1. Co3Ag (Pmmm): r2SCAN (remark: doubtful: it includes the strain energy of another functional's geometry) enthalpy of formation 0.3 eV/atom
2. spinel trinickel tetrasulfide: r2SCAN enthalpy of formation -0.5 eV/atom [lab value: formation enthalpy -301.2 kJ/mol (298 K)]
3. Li₂MnAg₂Ge₃ (Pn3̄m): PBE enthalpy of formation 0.1 eV/atom
4. Ca2Hg2CTe (P-6): r²SCAN+rVV10 (remark: doubtful: it includes the strain energy of another functional's geometry) enthalpy of formation -0.1 eV/atom
5. Ru₂IrNi (P3m1): WC enthalpy of formation 0.0 eV/atom
6. Sn₄C₃Ge (R3m): r²SCAN+rVV10 enthalpy of formation 0.7 eV/atom
7. ordered Ga₀.₅Al₀.₅P₀.₅Sb₀.₅ (P3m1): SevenNet-0 (machine-learned potential) enthalpy of formation -0.3 eV/atom
8. Cr₅Tl₂Sn (F222): PBE enthalpy of formation 0.5 eV/atom
9. Rh₂Pt (R32): PBEsol enthalpy of formation 0.1 eV/atom
10. In4PAs2Sb (Amm2): PBEsol+D3(BJ) enthalpy of formation -0.1 eV/atom
11. Ti₃Mo₃Ge₅ (Cm): LDA enthalpy of formation 0.0 eV/atom
12. ordered InGa₀.₅Al₀.₅O₃ (R3): LDA (remark: doubtful: it includes the strain energy of another functional's geometry) enthalpy of formation -2.3 eV/atom
13. CoAgSi₂ (Pmn2₁): PBEsol (remark: doubtful: it includes the strain energy of another functional's geometry) enthalpy of formation 0.0 eV/atom
14. W₃ZrS₄Te₄ (P3m1): LDA (remark: doubtful: it includes the strain energy of another functional's geometry) enthalpy of formation -0.7 eV/atom
15. NaBiS₂ (sodium bismuth sulfide) (Cmmm): PBE enthalpy of formation -0.7 eV/atom
16. NbMo (Pm3̄m): optB88-vdW enthalpy of formation -0.1 eV/atom